Computed values

According to r2SCAN, 9R-BaRuO3 in R-3m has a crystal elongation from the Wulff construction of 1.28, a degree of flatness of the equilibrium particle shape of 1, a relative area of the most exposed facet family in the Wulff construction of 50 %, a Wulff-averaged surface energy of 0.935 J/m², a formation energy ΔEf for a 5 nm crystallite of -1.937 eV per atom and a degree of sphericity of the equilibrium crystal habit of 0.91. At the r2SCAN+rVV10 level, cubic perovskite SrFeO3 in Pm-3m shows a crystal elongation from the Wulff construction of 1, a degree of flatness of the equilibrium particle shape of 1, a Wulff-averaged surface energy of 1.305 J/m², a formation energy ΔEf for a 5 nm crystallite of -2.241 eV per atom and a degree of sphericity of the equilibrium crystal habit of 0.96. At the r2SCAN level, hexagonal yttrium hafnium nitride YHf₃N₄ in No. 194 shows a crystal elongation from the Wulff construction of 1.16, a degree of flatness of the equilibrium particle shape of 1, a relative area of the most exposed facet family in the Wulff construction of 37 %, a Wulff-averaged surface energy of 1.955 J/m², a formation energy ΔEf for a 5 nm crystallite of -1.720 eV per atom and a degree of sphericity of the equilibrium crystal habit of 0.94. According to r2SCAN+rVV10, AlB2-type TaB2 in P6/mmm has a crystal elongation from the Wulff construction of 1, a degree of flatness of the equilibrium particle shape of 1.05, a relative area of the most exposed facet family in the Wulff construction of 100 %, a Wulff-averaged surface energy of 1.851 J/m², a formation energy ΔEf for a 5 nm crystallite of -0.556 eV per atom and a degree of sphericity of the equilibrium crystal habit of 0.88. At the r2SCAN+rVV10 level, tetragonal bismuth indium telluride BiIn₂Te₄ in No. 87 (remark: with most of the surface rearranged) shows a crystal elongation from the Wulff construction of 1.256, a degree of flatness of the equilibrium particle shape of 1, a Wulff-averaged surface energy of 0.34 J/m², a formation energy ΔEf for a 5 nm crystallite of -0.200 eV per atom and a degree of sphericity of the equilibrium crystal habit of 0.94. According to r2SCAN, LiSc6Ir5 in Immm (remark: with most of the surface rearranged) has a crystal elongation from the Wulff construction of 1.01, a degree of flatness of the equilibrium particle shape of 1.041, a relative area of the most exposed facet family in the Wulff construction of 26 %, a Wulff-averaged surface energy of 1.80 J/m², a formation energy ΔEf for a 5 nm crystallite of -0.755 eV per atom and a degree of sphericity of the equilibrium crystal habit of 0.97. At the r2SCAN+rVV10 level, ThCu4Al8 in I4/mmm shows a crystal elongation from the Wulff construction of 1.03, a degree of flatness of the equilibrium particle shape of 1, a relative area of the most exposed facet family in the Wulff construction of 28 %, a Wulff-averaged surface energy of 1.40 J/m², a formation energy ΔEf for a 5 nm crystallite of -0.132 eV per atom and a degree of sphericity of the equilibrium crystal habit of 0.96. According to r2SCAN+rVV10, triclinic copper zinc germanide Cu₇Zn₄Ge in No. 2 has a crystal elongation from the Wulff construction of 1.04, a degree of flatness of the equilibrium particle shape of 1.04, a Wulff-averaged surface energy of 1.448 J/m², a formation energy ΔEf for a 5 nm crystallite of 0.094 eV per atom and a degree of sphericity of the equilibrium crystal habit of 0.92. At the r2SCAN level, triclinic Ta₂As₄O₁₁ in No. 2 (remark: with most of the surface rearranged) shows a crystal elongation from the Wulff construction of 1.34, a degree of flatness of the equilibrium particle shape of 1.27, a relative area of the most exposed facet family in the Wulff construction of 36 %, a Wulff-averaged surface energy of 0.335 J/m², a formation energy ΔEf for a 5 nm crystallite of -1.937 eV per atom and a degree of sphericity of the equilibrium crystal habit of 0.82. At the r2SCAN+rVV10 level, tetragonal strontium technetium oxide Sr₂TcO₄ in No. 139 shows a crystal elongation from the Wulff construction of 1, a degree of flatness of the equilibrium particle shape of 1.3, a relative area of the most exposed facet family in the Wulff construction of 42 %, a Wulff-averaged surface energy of 1.231 J/m² and a formation energy ΔEf for a 5 nm crystallite of -2.530 eV per atom. At the r2SCAN+rVV10 level, orthorhombic intermetallic Sr₂Au₃Cd₅ in No. 36 shows a crystal elongation from the Wulff construction of 1.05, a degree of flatness of the equilibrium particle shape of 1.001, a Wulff-averaged surface energy of 0.86 J/m² and a formation energy ΔEf for a 5 nm crystallite of -0.295 eV per atom. At the r2SCAN level, hexagonal Y₄GeN₃ in No. 194 shows a crystal elongation from the Wulff construction of 1.17, a degree of flatness of the equilibrium particle shape of 1, a relative area of the most exposed facet family in the Wulff construction of 51 %, a Wulff-averaged surface energy of 1.57 J/m², a formation energy ΔEf for a 5 nm crystallite of -1.428 eV per atom and a degree of sphericity of the equilibrium crystal habit of 0.94. At the r2SCAN level, tetragonal intermetallic Pt₈Al in No. 139 shows a crystal elongation from the Wulff construction of 1.05, a degree of flatness of the equilibrium particle shape of 1, a relative area of the most exposed facet family in the Wulff construction of 51.6 %, a Wulff-averaged surface energy of 1.81 J/m², a formation energy ΔEf for a 5 nm crystallite of -0.123 eV per atom and a degree of sphericity of the equilibrium crystal habit of 0.94. At the r2SCAN level, rhombohedral intermetallic Mn₄Co₃ in No. 148 shows a crystal elongation from the Wulff construction of 1.008, a degree of flatness of the equilibrium particle shape of 1, a relative area of the most exposed facet family in the Wulff construction of 31 %, a Wulff-averaged surface energy of 2.33 J/m², a formation energy ΔEf for a 5 nm crystallite of 0.060 eV per atom and a degree of sphericity of the equilibrium crystal habit of 0.96. At the r2SCAN+D4 level, rhombohedral tetraarsenic triselenide in No. 166 shows a crystal elongation from the Wulff construction of 1, a degree of flatness of the equilibrium particle shape of 2.81, a relative area of the most exposed facet family in the Wulff construction of 55 %, a Wulff-averaged surface energy of 0.27 J/m², a formation energy ΔEf for a 5 nm crystallite of -0.004 eV per atom and a degree of sphericity of the equilibrium crystal habit of 0.77. According to r2SCAN, tetragonal magnesium zirconium nitride MgZr₄N₅ in No. 87 has a crystal elongation from the Wulff construction of 1.01, a degree of flatness of the equilibrium particle shape of 1, a Wulff-averaged surface energy of 1.554 J/m², a formation energy ΔEf for a 5 nm crystallite of -1.658 eV per atom and a degree of sphericity of the equilibrium crystal habit of 0.81. According to r2SCAN+rVV10, tetragonal silver cadmium aluminum telluride AgCd₂AlTe₄ in No. 121 has a crystal elongation from the Wulff construction of 1, a degree of flatness of the equilibrium particle shape of 1, a relative area of the most exposed facet family in the Wulff construction of 44 %, a Wulff-averaged surface energy of 0.42 J/m², a formation energy ΔEf for a 5 nm crystallite of -0.348 eV per atom and a degree of sphericity of the equilibrium crystal habit of 0.94. At the r2SCAN level, wollastonite (calcium metasilicate) in No. 2 shows a crystal elongation from the Wulff construction of 1.145, a degree of flatness of the equilibrium particle shape of 1.58, a relative area of the most exposed facet family in the Wulff construction of 32 %, a Wulff-averaged surface energy of 1.05 J/m², a formation energy ΔEf for a 5 nm crystallite of -3.156 eV per atom and a degree of sphericity of the equilibrium crystal habit of 0.87. At the r2SCAN level, FeCo6 in C2/m shows a crystal elongation from the Wulff construction of 1.01, a degree of flatness of the equilibrium particle shape of 1.001, a Wulff-averaged surface energy of 2.56 J/m², a formation energy ΔEf for a 5 nm crystallite of 0.168 eV per atom and a degree of sphericity of the equilibrium crystal habit of 0.95. According to r2SCAN, CuAl2-type Zr₂Rh has a crystal elongation from the Wulff construction of 1.1, a degree of flatness of the equilibrium particle shape of 1, a Wulff-averaged surface energy of 1.77 J/m², a formation energy ΔEf for a 5 nm crystallite of -0.312 eV per atom and a degree of sphericity of the equilibrium crystal habit of 0.97. At the r2SCAN level, Ba3Hf2O7 in I4/mmm shows a crystal elongation from the Wulff construction of 1, a degree of flatness of the equilibrium particle shape of 1.787, a relative area of the most exposed facet family in the Wulff construction of 47 %, a Wulff-averaged surface energy of 0.89 J/m², a formation energy ΔEf for a 5 nm crystallite of -3.397 eV per atom and a degree of sphericity of the equilibrium crystal habit of 0.85. According to r2SCAN, LiBa2OsO6 in Fm-3m has a crystal elongation from the Wulff construction of 1, a degree of flatness of the equilibrium particle shape of 1, a relative area of the most exposed facet family in the Wulff construction of 57 %, a Wulff-averaged surface energy of 0.666 J/m², a formation energy ΔEf for a 5 nm crystallite of -2.182 eV per atom and a degree of sphericity of the equilibrium crystal habit of 0.91. At the r2SCAN level, rhombohedral lanthanum gadolinium oxide LaGdO₂ in No. 166 shows a crystal elongation from the Wulff construction of 1.02, a degree of flatness of the equilibrium particle shape of 1, a Wulff-averaged surface energy of 1.03 J/m², a formation energy ΔEf for a 5 nm crystallite of -2.930 eV per atom and a degree of sphericity of the equilibrium crystal habit of 0.933. At the r2SCAN level, trigonal strontium magnesium oxide SrMg₂O₃ in No. 164 shows a crystal elongation from the Wulff construction of 1.085, a degree of flatness of the equilibrium particle shape of 1, a relative area of the most exposed facet family in the Wulff construction of 85 %, a Wulff-averaged surface energy of 0.56 J/m², a formation energy ΔEf for a 5 nm crystallite of -2.733 eV per atom and a degree of sphericity of the equilibrium crystal habit of 0.85. At the r2SCAN+rVV10 level, TbMgSb in I4/mmm shows a crystal elongation from the Wulff construction of 1.09, a degree of flatness of the equilibrium particle shape of 1, a relative area of the most exposed facet family in the Wulff construction of 47 %, a Wulff-averaged surface energy of 0.99 J/m², a formation energy ΔEf for a 5 nm crystallite of -0.693 eV per atom and a degree of sphericity of the equilibrium crystal habit of 0.94. According to r2SCAN, tetragonal Ti₈CO₄ in No. 115 has a crystal elongation from the Wulff construction of 1.04, a degree of flatness of the equilibrium particle shape of 1, a relative area of the most exposed facet family in the Wulff construction of 61 %, a Wulff-averaged surface energy of 1.568 J/m², a formation energy ΔEf for a 5 nm crystallite of -1.718 eV per atom and a degree of sphericity of the equilibrium crystal habit of 0.84. According to r2SCAN, Mg2NbN3 in C2/c has a crystal elongation from the Wulff construction of 1.06, a degree of flatness of the equilibrium particle shape of 1.43, a relative area of the most exposed facet family in the Wulff construction of 35 %, a Wulff-averaged surface energy of 1.38 J/m², a formation energy ΔEf for a 5 nm crystallite of -1.097 eV per atom and a degree of sphericity of the equilibrium crystal habit of 0.873. According to r2SCAN+rVV10, rhombohedral InAsTe₃ in No. 160 has a crystal elongation from the Wulff construction of 1. According to r2SCAN+rVV10, tetragonal intermetallic CuCdIn₄ in No. 124 has a crystal elongation from the Wulff construction of 1, a degree of flatness of the equilibrium particle shape of 1.02, a relative area of the most exposed facet family in the Wulff construction of 26 %, a Wulff-averaged surface energy of 0.698 J/m², a formation energy ΔEf for a 5 nm crystallite of 0.115 eV per atom and a degree of sphericity of the equilibrium crystal habit of 0.96. According to r2SCAN, tetragonal bilayer strontium ruthenate has a crystal elongation from the Wulff construction of 1, a degree of flatness of the equilibrium particle shape of 1.36, a relative area of the most exposed facet family in the Wulff construction of 40 %, a Wulff-averaged surface energy of 0.98 J/m², a formation energy ΔEf for a 5 nm crystallite of -2.117 eV per atom and a degree of sphericity of the equilibrium crystal habit of 0.88. At the r2SCAN level, orthorhombic molybdenum manganese boride MoMn₂B₄ in No. 71 shows a crystal elongation from the Wulff construction of 1.08, a degree of flatness of the equilibrium particle shape of 1.037, a relative area of the most exposed facet family in the Wulff construction of 65 %, a Wulff-averaged surface energy of 2.08 J/m², a formation energy ΔEf for a 5 nm crystallite of -0.301 eV per atom and a degree of sphericity of the equilibrium crystal habit of 0.91. According to r2SCAN, Mo5Ge3 in I4/mcm has a crystal elongation from the Wulff construction of 1.02, a degree of flatness of the equilibrium particle shape of 1, a relative area of the most exposed facet family in the Wulff construction of 27 %, a Wulff-averaged surface energy of 1.81 J/m², a formation energy ΔEf for a 5 nm crystallite of 0.107 eV per atom and a degree of sphericity of the equilibrium crystal habit of 0.96.